Calculated properties

| Formula | Symmetry | Method | Remark | Excess enthalpy over a mechanical mixture of R3 Na₂CaPbCl₆ and R3 Ag₂CaPbCl₆ [meV atom⁻¹] |
|---|---|---|---|---|
| NaAgCaPbCl6 | R3 | PBEsol+D3(BJ) | doubtful: it includes the strain energy of another functional's geometry | 2.896 |